cubic Sr27O26 [Fm-3m, cubic] by HSE06 → computed energy gap 1.13 eV
Ba5BeTa24O66 [P1] by HSE06 → computed energy gap 4.92 eV